## trigonal Cd2Zn2SeTe3 in P3m1
HSEsol results
theoretical widest DOS gap near the Fermi level EF: 1.023 eV
theoretical energy gap between occupied and unoccupied states: 1.023 eV

## Nb2GaC MAX phase, Mn substitutional on Nb, 1/16 substitution
HSE06 results
electronic DOS in a window of about ±0.4 eV centered on the Fermi energy: 0.311 states/eV per atom
DOS spin polarization near EF: -0.11 %
total spin magnetic moment of the cell: 4.073 μB
largest single-site spin moment (m_max): 3.858 μB

## tetragonal Ni4CuAl3(110) slab in P4/mmm, 6.1 Å thick layer
HSE06 results
remark: doubtful: it includes the strain energy of another functional's geometry
surface formation energy: 1.70 J/m²

## tetragonal Mg4Cd4S4TeSe3 in I4/mmm
PBEsol results
remark: doubtful: the cell and its end members may not have kept one structure
ΔE_mix vs. P4/mmm MgCdSSe and P4/mmm MgCdSTe: 7.030 meV/atom

## tetragonal Hf2TaNi(110) slab in P4/mmm, 6.6 Å thick layer
PBEsol results
WF: 4.17 eV

## hexagonal LaBr3(0001) slab, 15.6 Å thick layer
r²SCAN+D4 results
valence band maximum below the vacuum level: 6.82 eV

## monoclinic Ag9Cu3Sn4 in Pm, Ge substitutional on Sn (site 4 of 4), 1/8 substitution
r2SCAN results
length of lattice vector a: 5.916 angstrom
b-axis length: 4.668 angstrom
lattice constant c: 10.15 angstrom
average distance from the dopant site to its 12 nearest neighbors: 2.932 angstrom
ΔV_atom/V_atom: -0.974 %

## orthorhombic Hf2Fe2IrRhAlIn in I212121
HSE12 results
average volume per atom: 15.1 Å^3/atom

## cubic BaLa2O4 in Fd-3m, Hf substitutional on La, 1/8 substitution
HSE06 results
theoretical widest DOS gap near the Fermi level EF: 4.503 eV
theoretical energy gap between occupied and unoccupied states: 0.000 eV

## tetragonal AuAl in P4/nmm
TASK results
electronic DOS in a window of about ±0.2 eV centered on the Fermi energy: 0.234 states/eV per atom
mean magnitude of the group velocity on the Fermi surface: 9.063 10⁵ m/s

## rhombohedral Cs2K2CdP2 in R-3m
r2SCAN results
conduction-band effective mass: 0.32 m₀

## trigonal BeZnTe2 in P3m1, neutral antisite Te on the Zn sublattice, pure-element reservoirs, 36-atom supercell
r2SCAN results
defect formation enthalpy ΔHf: 3.40 eV

## trigonal Ir7Rh2(10-10) slab in P-31m, 8.1 Å thick layer
r2SCAN results
surface formation energy: 2.95 J/m²

## trigonal Mg3Y3Rh2Zn in P31m, neutral O at an interstitial site, simulation box of 27 atoms
r2SCAN results
electronic DOS in a window of about ±0.4 eV centered on the Fermi energy: 0.574 states/eV per atom

## triclinic LaPt5Sb in P-1, neutral Sb vacancy, pure-element reservoirs, 42-atom supercell
BEEF-vdW results
remark: doubtful: it includes the strain energy of another functional's geometry
defect formation enthalpy ΔHf: 2.47 eV

## tetragonal HfZr3CN3 in P4mm, neutral C vacancy, pure-element reservoirs, 32-atom supercell
HSE06 results
remark: doubtful: it includes the strain energy of another functional's geometry
defect formation enthalpy ΔHf: 1.68 eV

## tetragonal Hf2Ni2Au in P4/mbm
PBEsol results
average volume per atom: 15.5 Å^3/atom

## cubic Mg2Si, W substitutional on Mg, 1/32 substitution
r2SCAN results
length of lattice vector a: 6.315 angstrom
average distance from the dopant site to its 4 nearest neighbors: 2.593 angstrom
ΔV_atom/V_atom: -1.105 %

## hexagonal LuAuSi in P-6m2, Ge substitutional on Si, 1/8 substitution
PBEsol results
substitution energy E_sub: 0.10 eV

## hexagonal Sr5Al6 in P-6m2, Hf substitutional on Sr (14-fold site), 1/20 substitution
PBEsol results
electronic DOS in a window of about ±0.4 eV centered on the Fermi energy: 0.576 states/eV per atom

## monoclinic MnAuO3(100) slab in P21/m, 17.8 Å thick layer
LDA+U results
remark: not the ground state
largest single-site spin moment (m_max): 3.798 μB

## LaIrZn, (11-20)-cut slab, ca. 11 Å thick
N12 results
electronic DOS in a window of about ±0.2 eV centered on the Fermi energy: 0.453 states/eV per atom

## orthorhombic HfTi2N2(010) slab in Immm, 6.1 Å thick layer
HSE06 results
WF: 2.89 eV

## trigonal MgScCu2Ga2 in P-3m1
PET-OMat-S (machine-learned potential) results
bulk modulus K: 77 GPa